Density: calculated and measured

DyBe13 (Fm-3c): lab: 3.459 g/cm³ (X-ray density) | calculated: r2SCAN meta-GGA 3.52 g/cm³
γ-Na2BeF4 (Pnma): lab: 2.47 g/cm³ (orthorhombic, 298 K); 2.475 g/cm³ (orthorhombic S1_2); 2.48 g/cm³ (γ (orthorhombic)) | calculated: r²SCAN0 2.58 g/cm³; r²SCAN+rVV10 2.58 g/cm³; r2SCAN meta-GGA 2.53 g/cm³
CsPrHgSe3 (Cmcm): lab: 6.153 g/cm³ (orthorhombic, 153 K, calculated from X-ray cell) | calculated: r²SCAN+rVV10 6.06 g/cm³; DFT (PBE) 5.68 g/cm³; HSEsol 6.09 g/cm³; r2SCAN meta-GGA 5.84 g/cm³; HSE06+D3 6.31 g/cm³
NpF4 (C2/c): lab: 6.8 g/cm³ (monoclinic, ZrF4 type) | calculated: r²SCAN+U 6.79 g/cm³; r2SCAN meta-GGA 6.81 g/cm³
Gd3Si2S8Br (C2/c): lab: 4.632 g/cm³ (single crystal, calculated from X-ray cell) | calculated: r2SCAN meta-GGA 4.55 g/cm³
CdV2O6 (C2/m): lab: 4280 kg/m³, or 4.28 g/cm³ | calculated: HSE06 hybrid DFT 3.97 g/cm³; PBE0 3.97 g/cm³; DFT (PBEsol) 4.11 g/cm³; r2SCAN meta-GGA 4.2 g/cm³; r²SCAN+U 4.2 g/cm³
Er2CdS4 (Fd-3m): lab: 5.41 g/cm³ (spinel, experimental) | calculated: r²SCAN+rVV10 5.57 g/cm³; r2SCAN meta-GGA 5.51 g/cm³
BiTe (P-3m1): lab: 8.16 g/cm³ (tsumoite, natural mineral, directly measured); 8.23 g/cm³ (tsumoite, calculated from X-ray cell) | calculated: DFT (PBE) 7.7 g/cm³; r²SCAN+rVV10 8 g/cm³; PBE+D3(BJ) 8.301 g/cm³; r2SCAN meta-GGA 7.7 g/cm³; DFT (PBEsol) 8.31 g/cm³; rev-vdW-DF2 8.01 g/cm³; DFT-LDA 8.53 g/cm³; r²SCAN+D4 7.91 g/cm³